trigonal magnesium iron oxide Mg7Fe3O10 (space group P-3m1, trigonal)
functional: r²SCAN
D_calc: 4.24 g/cm^3
energy relative to competing phases: 50 meV/atom
cohesive energy E_c: 5.18 eV per atom
DOS at the Fermi level: 0.17 per eV per atom

monoclinic calcium lanthanum indium iodide Ca2La2InI5 (space group C2/m, monoclinic)
functional: optB86b-vdW
D_calc: 4.71 g/cm^3
energy relative to competing phases: 89 meV/atom
DOS at the Fermi level: 0.07 per eV per atom

hexagonal lanthanum antimonide (space group P63/mmc, hexagonal), NSP calculation
functional: r²SCAN
D_calc: 6.13 g/cm^3
cohesive energy E_c: 4.74 eV per atom
DOS at the Fermi level: 0.06 per eV per atom
observed: LaSb (Fm-3m): cohesive energy 913 kJ/mol, or 4.73 eV per atom (heats of formation)

PbSe (space group Pm-3m)
functional: GGA-PBE
D_calc: 8.77 g/cm^3
energy relative to competing phases: 239 meV/atom
cohesive energy E_c: 3.11 eV per atom
DOS at the Fermi level: 0.44 per eV per atom
observed: PbSe (Fm-3m): density 8.1 g/cm³ (300 K), cohesive energy 2.71 eV per atom (heats of formation)